Simulation summary

Bi3Sb3Se5S4, sheet / PBEsol+D3(BJ) / calculated bandgap energy: 0.56 eV
Pt2Mo-type VNi$_2$, (110) face, 8.1 Å thick film / DFT (PBEsol) / E$_{surf}$: 2.62 J m⁻²
Ni2Si in Fm-3m, neutral Si vacancy, 24-atom cell, Ni-rich / DFT (r2SCAN) / E$_f$: 1.67 eV
alpha-Ga2O3 in R-3c / DFT (PBEsol) / cell length a: 5.006 angstrom / lattice parameter c: 13.45 angstrom [measured: a = 4.96, c = 13.42 Å (α, D5_1 type)]